Calculated properties

Task: estimate the PBEsol+SOC result for CoPt7Ge2 in Cm, No. 8 (remark: doubtful).
Answer: density of electronic states g(E) within roughly 0.2 eV on either side of the Fermi level 0.828 states/eV per atom

Q: What does HSE06 give for VPt2Ni2 in C2/m, No. 12?
A: The formation energy is -0.3 eV/atom.

Task: estimate the PBEsol result for AlVO4 in Fd-3m, No. 227.
Answer: m_h* (harmonic average over directions) 1.403 m0, isotropic shear modulus μ (Hill approximation) 51.17 GPa, Hill Young's modulus E_H 141.2 GPa and Voigt-Reuss-Hill Poisson ratio ν_VRH 0.380

Task: estimate the r2SCAN result for SrPtSO6 in P312, No. 149.
Answer: static dielectric constant 10